Simulation summary

Q: What does RPBE give for vacant O site near the boundary between non-crystalline HfO₂ and non-crystalline InGaZnO₄ (6.7 Å into the amorphous InGaZnO4 from interface 2, total charge 0, reaction: the O vacancy + H2 → 2 H on its cations) (remark: one path at one site in one model; may include a change elsewhere in the stack; the reactants have a lower arrangement; not checked against measurements)?
A: The barrier for the forward reaction is 0.64 eV.

Q: What does r2SCAN+rVV10 give for Si dangling bond with two Si and one O back bonds near the Si(001)/Al₂O₃ interface (0.6 Å into the Si from interface 1, the upper (001) face of Si against Al2O3, total charge 0, reaction: Si-H + H′2 → Si-H′ + HH′) (remark: one path at one site in one model; the same calculation in HSE06 missed its lab check)?
A: The barrier for the forward reaction is 2.08 eV, the reverse barrier is 2.08 eV and the energy of the final state relative to the initial state is 0.00 eV.

Q: What does RPBE give for a C dangling bond (backed by three Si) near the interface of nitrided SiO2 on 4H-SiC(11-20) (0.7 Å into the 4H-SiC from interface 2, total charge 0, reaction: C• + H2 → C-H + H) (remark: one path at one site in one model; the same calculation in HSE06 missed its lab check)?
A: The barrier for the forward reaction is 0.63 eV, the reverse barrier is 0.39 eV and the energy of the final state relative to the initial state is 0.24 eV.

Q: What does r2SCAN+rVV10 give for a dangling bond on an As atom back-bonded to two Ga atoms close to the As-terminated GaAs(001)/Al₂O₃ interface (0.7 Å into the GaAs from interface 1, the upper As-terminated (001) face of GaAs against Al2O3, total charge 0, reaction: among the atoms of As• + HF, a step that breaks As-As, O-Al and F-H and forms As-H, As-As and Al-F) (remark: one path at one site in one model; a more direct path may be much lower; may include a change elsewhere in the stack; the start was held apart, and is no minimum; not checked against measurements)?
A: The barrier for the forward reaction is 0.27 eV.